Calculated properties

According to transition-state theory on r2SCAN+rVV10 (no better than guessing on published processes), the initial uptake of RuO4 after the inhibitor pyrrole (100 Pa; a layer with a one-molecule gap in each cell wherever it stays) on bare Cu(111) versus methylated amorphous SiO2 (a model of SiOCH), with 2.8 Si-CH3 and 1.4 OH per nm² (precursor at 10 Pa) (remark: this method missed its lab check on sticking probabilities; first steps on ideal surfaces, not a film's selectivity; one patch of a glass that a learned potential made; the slab may have a lower form; this approach missed its lab check on selectivity; uptake on Cu(111) is rough; uptake on SiOCH may be too low) has a log10(R_Cu(111)/R_SiOCH) for uptake at 150 °C of 13.2, a log10(R_Cu(111)/R_SiOCH) for uptake at 250 °C of 11.5 and a log10(R_Cu(111)/R_SiOCH) for uptake at 350 °C of 10.2. According to transition-state theory on rev-vdW-DF2//r2SCAN+rVV10, the reaction N-H* + MoO2Cl2 → N-MoO2Cl* + HCl at a full inhibitor layer of butylamine (bound by BuNH2 → C4H11N*; 1.7 per nm²), less one molecule per cell, on amorphous Si₃N₄ surface with 4.3 NH₂ nm⁻² and 4.3 NH nm⁻² (1.16 nm² surface unit cell, gas-phase pressure of 10 Pa) (remark: not checked against measurements; from a constrained structure, not a true saddle; its edge-sharing tetrahedra may be unusually reactive; one patch of a glass that a learned potential made; the products lie above the transition state; the slab has a lower form; with estimated vibrations) has a log10 of the site-normalised net rate (s⁻¹) at 250 °C, parallel reactions not considered of 4.2, a log10 of the site-normalised net rate (s⁻¹) at 400 °C, parallel reactions not considered of 4.1 and a log10 of the site-normalised net rate (s⁻¹) at 550 °C, parallel reactions not considered of 4.0. At the r²SCAN level, Se-site I at the (111) ISF in ZnSe (zinc selenide) [F-43m] (q = +1) shows an iodine Bader net charge at the nearest site to the fault plane of -0.45 e, a nearest-neighbour distance of I at the site closest to the fault plane of 2.79 Å, a Q_Bader(I), far from the fault of -0.44 e and an I nearest-neighbour distance far from the fault plane of 2.785 Å. According to r²SCAN, a Ga atom (bonded to 4 O; 3.42 Å from the defect) at an O vacancy (charge +2; the missing O was bonded to 1 In, 1 Ga and 1 Zn; nearest metals Ga at 2.1 Å, In at 2.5 Å, Zn at 2.5 Å, In at 3.3 Å and Ga at 3.4 Å) in a-InGaZnO₄ (low density, 4.75 g/cc) (remark: not checked against measurements; a learned potential made the glass; without the cell's charged background, about 0.2 eV higher per unit of positive charge; with the core hole its sign may differ) has an initial-state Ga 1s core-level binding energy shift relative to the Ga average in the defect-free film of -0.01 eV and a Ga 1s BE shift (initial state only, same atom, defective minus pristine) of -0.08 eV. According to r2SCAN+rVV10, a (0001) slab in vacuum with 7 cation layers cleaved from bulk wurtzite AlN (space group P6_3mc) (bare surfaces) (remark: not checked against measurements; unsure, as the film's gap is nearly or fully closed in r2SCAN+rVV10; it may have no barrier to the lower form; only metastable) has a vacuum level of the positively polarized surface relative to the negatively polarized surface of -2.30 eV. At the BEEF-vdW on rescaled rev-vdW-DF2 geometries level, Mn_Mo in the first atomic plane of stepped Mo(321) (remark: the same calculation in rev-vdW-DF2 missed its lab check on pure metals) shows a substitutional formation energy referenced to a free Mn atom and solid Mo of -3.55 eV. At the r2SCAN+rVV10//rev-vdW-DF2 level, CoSi₂(110) slab with Co/Si termination and a NO adsorbate layer (lateral cell area: 1.21 nm²) (remark: not checked against measurements) shows an average adsorption energy per adsorbate at a coverage of 8.2 nm⁻² (negative if bound) of -2.19 eV and an average adsorption energy per adsorbate at a coverage of 9.9 nm⁻² (negative if bound) of -2.15 eV. According to transition-state theory on rev-vdW-DF2//r2SCAN+rVV10, the reaction Mo(CO)6 → Mo(CO)5* + CO* at a full inhibitor layer of 1-hexyne (bound by BuCCH → C6H9* + ½ H2; 5.4 per nm²), less one molecule per cell, on bare W(110) (1.48 nm² cell, gas at 10 Pa) (remark: not checked against measurements; a structure isn't fully relaxed; an upper limit; from a constrained structure, not a true saddle; its electronic state is in doubt; other bonds change too; the final products' energy is unknown; the top may be a constrained point on the way into the layer; the true top may be higher; with estimated vibrations) has a log10 of the site-normalised net rate (s⁻¹) at 150 °C, parallel reactions not considered of -23.1, a log10 of the site-normalised net rate (s⁻¹) at 250 °C, parallel reactions not considered of -19.2 and a log10 of the site-normalised net rate (s⁻¹) at 350 °C, parallel reactions not considered of -16.5. According to transition-state theory with Eckart tunneling on PBE0-D3(BJ)//ωB97X-D3(BJ), the homogeneous gas-phase protolytic reaction between Zn(C₂H₅)₂ and HI producing Zn(C₂H₅)I and C₂H₆ (remark: the same calculation in ωB97M-V missed its lab check on rates) has a log10 k at 100 °C (high-pressure limit, k in cm³ molecule⁻¹ s⁻¹) of -13.9, a log10 k at 200 °C (high-pressure limit, k in cm³ molecule⁻¹ s⁻¹) of -13.8, a log10 k at 300 °C (high-pressure limit, k in cm³ molecule⁻¹ s⁻¹) of -13.7 and a log10 k at 400 °C (high-pressure limit, k in cm³ molecule⁻¹ s⁻¹) of -13.6. At the r²SCAN level, an O atom (bonded to 3 In and 1 Zn; 2.48 Å from the defect) at an O vacancy holding two H (charge 0; as two H on metals; the missing O was bonded to 4 In; nearest metals In at 2.1 Å, In at 2.1 Å, In at 2.3 Å, In at 2.5 Å and In at 3.5 Å) in non-crystalline In-Zn oxide of metal composition In:Zn = 1:1 (remark: such values missed their lab check; a learned potential made the glass; includes a lasting rearrangement of the glass) shows a ¹⁷O C_Q of 1.63 MHz and an asymmetry parameter η of the electric field gradient tensor of 0.46. At the rev-vdW-DF2 level, the surface reaction TiCl₄(ads) + H(ads) → TiCl₃(ads) + HCl(ads) on Si-terminated TiSi(210) (lattice parameters b < c < a) (remark: this method puts whole depositions too far uphill) shows a reaction energy for separately adsorbed reactants and products of 1.10 eV. According to RPBE ΔSCF on r2SCAN+rVV10 geometries, a B atom (in B2H5; bonded to 3 H and B, and to 3 Ru of the surface) of reacted B2H6 (split into B2H5 (on Ru) and H (on Ru)) on bare Ru(0001) (coverage 0.99 per nm²) (remark: not checked against measurements; other products may be lower) has a B 1s binding energy shift with respect to B bound to 4 H and another B in gaseous B₂H₆ (adsorbate-free surface's work function added) of -2.74 eV. According to LDA, vacancy-compensated Ba-doped ZrO₂ in the antipolar Pbca structure, 3.12% Ba on cation sites, 1.56% V_O on O sites (polar-phase (111) in-plane lattice, ε_∥ = +3%, this phase in its lowest-energy epitaxial orientation, single quasirandom Zr₃₁BaO₆₃ supercell) (remark: not checked against measurements) has an energy above the polar Pca2_1 film of 4.7 meV per formula unit. At the ωB97M-V/C-PCM//B3LYP-D4 level, the Si-Si oxidation step for Si in HCl/H₂O₂/H2O solution (cluster model: Si(SiH₃)₂(OH)-SiH₃) (3 additional explicit water molecules, 1 M preassociated etchant, stepwise oxidation) (remark: this method missed its lab check; the change with temperature is unreliable) shows a lg(k/s⁻¹) per bond from Eyring theory at 80 °C and c(preassociated etchant) = 1 mol/L of -7.8. According to r2SCAN+rVV10, an unsupported 8-cation-layer (110) slab cleaved from ferroelectric o-Hf₀.₅Zr₀.₅O₂ (Pca21) (spontaneous polarization along c, Hf/Zr/Hf/Zr plane sequence, top and bottom surfaces each with 3 NH₃ added per 37 Å²) (remark: not checked against measurements) has a surface stress along the 5.06 Å cell edge (tensile positive) of -1.91 N/m, a diagonal component of the surface stress tensor perpendicular to the 5.06 Å lattice vector (tension taken as positive) of 0.52 N/m and an unsigned shear surface stress along the cell's 5.06 Å side of 0.01 N/m. According to ωB97M-V/SMD//B3LYP-D4, the aqueous cleavage of the Ge-O bond of Ge(OH)F2-OGe(OH)3 (a cluster model of GeO2) by HF2⁻ (3 further explicit waters, etchant at 1 mol/L, associative path) (remark: this method missed its lab check) has a ΔG(separated reactants → reactant complex) at 25 °C of 6.1 kJ mol⁻¹, a free energy of TS1 (Ge–F formation with H transfer) relative to the isolated reactants at 25 °C of 19.7 kJ mol⁻¹, a Gibbs free energy of the first intermediate (adduct) relative to the separated reactants at 25 °C of -39.3 kJ mol⁻¹, a Gibbs energy change from the separated reactants to transition state 2 (formation of the Ge–F bond accompanied by hydrogen transfer) at 25 °C of -20.6 kJ mol⁻¹, a free energy of intermediate 2 (an adduct) with respect to the isolated reactants at 25 °C of -55.0 kJ mol⁻¹ and a relative Gibbs energy of the third transition state (hydrogen transfer, 25 °C, separated reactants = 0) of -42.3 kJ mol⁻¹. At the ωB97M-V//r2SCAN+rVV10 level, atomic F adsorbed on Si0.5Ge0.5(100), with OH on each dimer's Si and H on its Ge, on alternate sides of the row (coverage of 0.82 nm⁻²) (remark: not checked against measurements; one random arrangement of the alloy; a bond of the surface opens) shows an adsorption energy, negative when adsorption is favourable of -4.16 eV and an E(adsorbate/surface) − E(surface) − ½E(F₂) of -3.35 eV. At the transition-state theory on r2SCAN+rVV10 level, HfCl4 adsorbed on a full inhibitor layer of trimethoxy(propyl)silane (bound by Si(nPr)(OMe)3 + H* → SiC5H13O2* + CH4O; 1.6 per nm²) on amorphous Ta₂O₅ surface with an OH density of 4.7 nm⁻² (slab cell with a surface area of 1.27 nm²) (remark: not checked against measurements; one patch of a glass that a learned potential made; the slab has a lower form; with estimated vibrations) shows an activation energy of non-dissociative desorption at 250 °C (Arrhenius) of 1.44 eV, a log10(A_des / s⁻¹) for molecular desorption at 250 °C of 17.1, a lg(k_des/s⁻¹), molecular desorption, T = 150 °C of -0.1, a lg(k_des/s⁻¹), molecular desorption, T = 250 °C of 3.2 and a lg(k_des/s⁻¹), molecular desorption, T = 350 °C of 5.4. According to r2SCAN + SOC, Sr2N [R-3m] (r2SCAN structure) (remark: without dispersion, so weakly bound layers or chains may lie too far apart) has an a-axis ρ₀λ figure of merit in the constant-mean-free-path approximation of 26.1 ×10⁻¹⁶ Ω m², a (ρ₀λ)_c, constant mean free path of 281 ×10⁻¹⁶ Ω m² and a resistivity times electron mean free path (same λ for all states, from the directional mean of the conductivity) of 37.4 ×10⁻¹⁶ Ω m². At the transition-state theory on optB88-vdW//r2SCAN+rVV10 level, bis(ethylcyclopentadienyl)ruthenium adsorbed on a full inhibitor layer of butyltrihydroxysilane (bound by Si(nBu)(OH)3 → SiC4H11O3* + ½ H2; 5.6 per nm²) on clean TiN(100) (1.78 nm² surface unit cell, gas-phase pressure of 10 Pa) (remark: not checked against measurements; its electronic state is in doubt; with estimated vibrations) shows a lg θ_eq for molecular adsorption at 250 °C, with no reactions considered of -8.9. According to HSE06 ΔSCF on r2SCAN+rVV10 geometries, an O atom (bonded to Mo, and to Ti of the surface) of intact adsorbed MoO2Cl2 on bare anatase TiO2(101) (coverage 0.86 per nm²) (remark: its lab check passed, but had no case like this; partly dissociated, with a bond stretched by over 18%) has a BE(O 1s) relative to E_vac of the surface prior to adsorption (single-line experimental calibration) of 536.38 eV and a ΔBE(O 1s) vs. the substrate peak of 0.73 eV. According to DD-PBE0 on HSE06 geometries, C on Si's site next to a vacancy of Si in diamond cubic Si [Fd-3m] (charge +1, spin 1/2, about C3v symmetry, nucleus: Si with 4 Si at 2.35 to 2.36 Å, 6.16 Å from the atom with the most spin, mean of 3 alike) (remark: sensitive to the k-mesh) has a spin-up minus spin-down electron count in the atom's Voronoi cell of 0.008 electrons. At the RPBE//r2SCAN+rVV10 level, the etch reaction ZrF4(s) + 2 CH4(g) → ZrF2(CH3)2(g) + 2 HF(g) of bulk ZrF₄ crystal [C2/c] (remark: only r2SCAN+rVV10 has a lab check's verdict) shows an energy of the overall reaction per atom removed of 5.12 eV. According to PBEsol ΔSCF on r2SCAN+rVV10 geometries, a surface O atom (bonded to H and 2 Al, and to Zr of the adsorbate; donating an H bond to O; 0.1 Å above the adsorbate-free surface's top heavy atom; one of 2 alike) beside the adsorbed product of the step O-H* + Zr(NMe2)4 → O-Zr(NMe2)3* + HNMe2 on hydroxylated α-Al₂O₃(0001) slab carrying 15.3 bridging OH groups per square nanometer of surface (surface coverage 0.73 nm⁻²) (remark: its lab check passed, but had no case like this; the product may have lower forms) has a BE(O 1s) relative to E_vac of the surface prior to adsorption (single-line experimental calibration) of 535.74 eV and a ΔBE(O 1s) vs. the substrate peak of 1.40 eV. According to ωB97M-V//ωB97X-D3(BJ), the gas-phase unimolecular decomposition of the GaOF cation to GaF + O⁺ (remark: not checked against measurements) has a fragmentation energy at 0 K of 5.94 eV. At the transition-state theory on r2SCAN-D4//PBE0-D3(BJ) level, the gas-phase reaction InMe2(dmp) + H2O → InMe(OH)(dmp) + CH4 (dmp: 3-dimethylaminopropyl) (remark: not checked against measurements; the barrier from the reactants' complex may be much higher) shows a log10 of the pseudo-first-order rate coefficient (s⁻¹) at 200 °C under 100 Pa of the co-reactant of -2.8, a log10 of the pseudo-first-order rate coefficient (s⁻¹) at 300 °C under 100 Pa of the co-reactant of -1.9 and a log10 of the pseudo-first-order rate coefficient (s⁻¹) at 400 °C under 100 Pa of the co-reactant of -1.3. At the r2SCAN on PBEsol geometries level, randomly distributed substitutional Si on Pt sites in PtSi (platinum silicide) [Pnma] (3.0 defects per 100 lattice sites, i.e. 6% of the Pt sublattice) (remark: the perfect host distorts too; many defects may have changed form on relaxing) shows an approximate percentage of the projected density of states at E_F on Si atoms of 26 % and an approximate percentage of the projected density of states at E_F on Pt atoms of 74 %. According to PBE0-D3(BJ)//ωB97X-D3(BJ), GeH₂Cl⁻ formation by electron attachment to gas-phase GeH₂FCl with loss of a neutral fluorine atom (remark: not checked against measurements) has an E_th (thermochemical, 0 K) of 2.97 eV. According to r2SCAN+rVV10, monoclinic (P21/c) ZrO2 with Sr on 6.25% of the cation sites and compensating vacancies on 3.12% of the O sites, with the dopants filling adjacent cation planes in turn, normal to the polar phase's c axis (stress-free, Zr30Sr2O62 cell) (remark: not checked against measurements) has a Hill bulk modulus, B_H of 176 GPa and a modulus of rigidity (Hill average) of 84 GPa. According to HSE06 on r2SCAN geometries, magnesium interstitial in hydrogenated SiCN glass, 39 at.% hydrogen (E_F at midgap) (remark: not checked against measurements; the glass is a bond-switching model; no lower charge was tried) has a charge state with the lowest formation energy of 0.00 e. At the one-shot HSE06 on r2SCAN+rVV10 orbitals and geometries level, an unsupported 8-cation-layer (010) slab cleaved from ferroelectric o-ZrO₂ (Pca21) (polar axis: c, adsorbed H₂O: 2 per face, cell area: 27 Å²) (remark: the same calculation in r2SCAN+rVV10 missed its lab check) shows a γ_surf (mean of both faces, relative to the crystal and free H2O at 0 K) of -0.05 J m⁻² and a ΔE per adsorbed H₂O with respect to the clean film (negative when adsorption is favored) of -1.507 eV. According to rev-vdW-DF2//r2SCAN+rVV10, the reaction Mg(CH3)* + Cl* → Mg vacancy + MgCl(CH3)(g) at a top Mg atom (originally bonded to 5 Cl) on MgCl₂(10-14) slab (A = 1.56 nm² per surface cell) (remark: not checked against measurements) has an E_des(etch product) of 2.45 eV.